DFT results

Compound & Symmetry & Case & Method & Remark & Result \\
\hline
Ia-3 phase of In$_2$O$_3$ in which zirconium substitutes for 6.25% of the indium atoms (1.9×10²¹ dopants per cm³) & - & dopants: neutral and periodic, site neighbors: 6 O, lattice: undoped r2SCAN, site symmetry: 2, SOC: off & r²SCAN & the same calculation in HSE06 missed its lab check; another form is close in energy, and other methods may prefer it & calculated change in the band gap on doping (between the host-like band edges) 0.216 eV \\
Ni$_2$Al$_3$ & P-3m1 & off-center O on the Ni site & RPBE & not checked against measurements & formation energy relative to that of O's most stable site (extreme Ni-rich limit, where a native defect costs no energy) 0.00 eV; formation energy relative to that of O's most stable site (extreme Al-rich limit, where a native defect costs no energy) 0.00 eV; formation energy relative to that of O's most stable site (chemical potentials midway between their two extremes) 0.00 eV \\
reaction 13/15 Al3Ta(s) + TaBr5(g) → 14/15 Ta2Al(s) + 5/3 AlBr3(g) & - & - & r2SCAN+rVV10//rev-vdW-DF2 & this method missed its lab check, putting depositions too far uphill & electronic reaction energy -0.62 eV; reaction free energy with each gas at 1 bar (200 °C) -1.27 eV; reaction free energy with each gas at 1 bar (300 °C) -1.39 eV; reaction free energy with each gas at 1 bar (400 °C) -1.51 eV \\
amorphous 10:1:1 indium-gallium-zinc oxide & - & In atom (neighbours O at 2.05, 2.09 and 2.09 Å; H at 1.85 and 2.01 Å; nearest metal In at 3.36 Å; 1.66 Å from the defect) at an O vacancy holding two H (charge 0; as two H on metals; the missing O was bonded to 3 In; nearest metals In at 1.7 Å, In at 2.3 Å, In at 2.3 Å, In at 3.1 Å and In at 3.6 Å) & r²SCAN & not checked against measurements; a learned potential made the glass; with the core hole its sign may differ & initial-state In 1s binding-energy shift (relative to its element's mean in the defect-free film) 0.50 eV; initial-state In 1s binding-energy shift (relative to the same atom without the defect) 0.39 eV \\
CH$_3$NH* → CH$_3$* + NH* on Rh(111) & - & - & harmonic transition-state theory on r2SCAN+rVV10//rev-vdW-DF2 & the same calculation in rev-vdW-DF2 missed its lab check on barriers; the slab's lower magnetic state isn't used & log10 of the forward rate constant in s⁻¹ (200 °C) -1.7; log10 of the forward rate constant in s⁻¹ (300 °C) 0.9; log10 of the forward rate constant in s⁻¹ (400 °C) 2.7; log10 of the backward rate constant in s⁻¹ (300 °C, per site at unit coverages) -3.8 \\
SiC & P6$_3$mc & C-site F at the C-core 30° partial (Shockley type, basal plane), 4H polytype, Burgers vector 1/3⟨1-100⟩, line along ⟨11-20⟩, glide plane (0001), core structure: glide set, with its core atoms paired along the line, one defect per 12.3 Å of line & r²SCAN & - & distance from F to its nearest atom (in the bulk, charge +1) 1.79 Å; Löwdin charge of F (in the bulk, charge +1) -0.42 e \\
F at the Ir(111)/TiN(111) coincidence interface with Ti-terminated TiN & - & one solute per 1.02 nm² of interface, lattice-matched at 16:13 surface cells with a 13.9° twist, mismatch strain of 0.8% and 0.8% taken up by TiN & RPBE & the same calculation in r2SCAN missed its lab check; an idealized interface, with no sites tried inside the TiN; the conductor would break within itself first & Rice-Wang change in the work of separation per solute atom (negative if embrittling) (solute on the TiN fracture surface) -4.42 eV \\
Cu$_2$O(100) with a bridging OH density of 5.6 nm⁻², as a model of the native oxide on Cu & - & reaction Ru(EtCp)2 → C14H17Ru* + H* (by C-H scission; Ru(EtCp)2 = bis(ethylcyclopentadienyl)ruthenium) at a full inhibitor layer of aniline (bound by aniline + OH* → C6H6N* + H2O; 4.2 per nm²), 1.43 nm² surface unit cell, gas-phase pressure of 10 Pa & transition-state theory on HSE06-D3(BJ)//r2SCAN+rVV10 & not checked against measurements; a surface atom is drawn up, over an unknown barrier; from a constrained structure, not a true saddle; with estimated vibrations & Arrhenius activation energy of the reaction from the adsorbed state (250 °C) 3.76 eV; log10 of the rate constant of the reaction from the adsorbed state in s⁻¹ (250 °C) -22.2; log10 of the reaction probability per collision (250 °C) -34.4 \\
alpha-GeSe & Pnma & N substitutional on Se (NSe) & HSE & not converged with the cell's size; a charge may not be stable; not checked against measurements & transition level above valence band (+1/0) 0.09 eV; transition level below conduction band (+1/0) 1.26 eV; transition level above valence band (0/-1) 0.16 eV; transition level below conduction band (0/-1) 1.20 eV \\
rupture of the Si–Cl bond in Si(OH)$_3$-Cl by hydrolysis in aqueous medium with HF as promoter & - & 3 additional explicit water molecules, 1 M etchant, direct pathway without adduct formation & ωB97M-V/SMD//B3LYP-D4 & this method missed its lab check & Gibbs energy barrier at 25 °C (largest rise from the reactants or any minimum reached first) 51.3 kJ/mol; log10 of the Eyring rate per bond in s⁻¹ (25 °C, 1 mol/L of etchant) 3.8; log10 of the second-order Eyring rate constant per bond in L mol⁻¹ s⁻¹ (25 °C, dilute limit) 3.8 \\
N on O's site in amorphous InGaZnO4 of low density (5.24 g/cm³) & - & - & DD-PBE0 & a learned potential made the glass; not checked against measurements, and a related check on crystals missed & standard deviation over sites of the reaction energy of filling the O vacancy (from ½N2, charge 0 when empty and -1 when filled, Fermi level at the conduction band minimum) 0.56 eV; standard deviation over sites of the reaction energy of filling the O vacancy (from ½N2, charge +2 when empty and -1 when filled, Fermi level at the conduction band minimum) 0.56 eV \\
an extra Rh atom in fluorosilicate glass (SiOF) with 7% F & - & charge 0, mean over cells & r2SCAN+rVV10 on r2SCAN geometries & not checked against measurements; the glass is a bond-switching model & barrier to migrate 10 Å from its lowest site 0.82 eV \\